Computed values

[r2SCAN on r2SCAN+rVV10 geometries] hydroxylated m-ZrO2(-111) at a bridging OH coverage of 4.5 nm⁻², O atom (bonded to C; accepting an H bond from O; one of 5 alike) of intact adsorbed dicobalt hexacarbonyl tert-butylacetylene, θ = 0.75 nm⁻² (remark: at best metastable, as a reacted form is lower; less sure, as electrons probably drifted into a level that the hole pulls down): Bader charge of O with the core hole (hole charge included) = -0.71 e, Bader electron gain ΔN of the adsorbate in response to core ionization (overestimates the transferred charge) = 0.10
[r2SCAN on r2SCAN+rVV10 geometries] bare amorphous Al2O3, surface O atom (bonded to 2 Al, and to Zn of the adsorbate; 0.1 Å above the adsorbate-free surface's top heavy atom; one of 2 alike) beside reacted ZnEt2 (split into C2H5Zn (on O) and C2H5 (on Al)), coverage 0.90 per nm² (remark: one small patch, and a learned potential made the glass; other products may be lower): Bader charge on O in the ground state = -1.55 e, Bader charge of O with the core hole (hole charge included) = -0.90 e, initial-state O 1s CLS range over like atoms (max − min) = 0.14 eV